Computed values

1. monoclinic RbSiF$_{5}$ (space group P2$_{1}$): r2SCAN+rVV10 density ρ 3.57 g/cm^3, atomisation energy per atom 4.88 eV atom⁻¹
2. triclinic MnGa(PO$_{4}$)$_{2}$ (space group P-1): r2SCAN+U maximum local magnetic moment 3.32 Bohr magnetons, J$_{s}$ 0.00 T, ferromagnetic stabilization energy relative to the lowest competing magnetic order -1 meV per magnetic atom
3. tetragonal AcNbO$_{4}$(001) (space group I-4): r2SCAN+rVV10 E$_{surf}$ 0.82 J/m2
4. orthorhombic NaP (space group P2$_{1}$2$_{1}$2$_{1}$): a learned potential, on slabs that it relaxed and DFT didn't mean surface energy γ of the equilibrium morphology (slabs relaxed by ML force field, not by DFT) 0.48 J/m2, surface area share of the dominant form in the equilibrium morphology (slabs relaxed by ML potential, not DFT) 39 %, Wulff shape flatness (MLIP-relaxed slabs, no DFT relaxation) 1.03, elongation of the Wulff polyhedron based on surface slabs relaxed by a machine-learned force field instead of DFT 1.66, Wulff particle sphericity Ψ (surface slabs relaxed by a machine-learning force field, not DFT) 0.90
5. TiPd4Zn3 (space group Im-3m), (321) surface: r2SCAN meta-GGA E$_{surf}$ 1.40 J/m2
6. rocksalt LaTe: r2SCAN+rVV10 density ρ 6.56 g/cm^3, atomisation energy per atom 5.21 eV atom⁻¹, Fermi-level density of states 0.694 per eV per atom [lab value: density = 6.68 g/cm³ (cubic, theoretical density)]
7. monoclinic RbAu(OH)$_{4}$ (space group C2/m): r2SCAN+rVV10 bulk modulus 34 GPa
8. tetragonal Ba$_{2}$Sc$_{8}$Pd$_{7}$Sb$_{8}$S$_{2}$ (space group P-4m2): r2SCAN meta-GGA atomic volume 23.3 Å³/atom
9. orthorhombic IrSiP (space group Pmn2$_{1}$): r2SCAN meta-GGA atomic volume 15.2 Å³/atom
10. tetragonal Pb$_{26}$CrSe$_{27}$ (space group I4/mmm): HSEsol calculated band gap E$_{g}$ 1.52 eV
11. monoclinic Cs$_{3}$Cu$_{8}$Sb$_{4}$ (space group C2/m): vdW-DF3-opt2 density ρ 5.87 g/cm^3, E$_{hull}$ (compound itself excluded from the hull) 80 meV per atom, Fermi-level density of states 0.32 per eV per atom
12. rhombohedral Ca$_{3}$La$_{2}$Ni$_{7}$ (space group R3m): r2SCAN+rVV10 density ρ 5.01 g/cm^3, E$_{hull}$ (compound itself excluded from the hull) 37 meV per atom, atomisation energy per atom 4.28 eV atom⁻¹, Fermi-level density of states 0.63 per eV per atom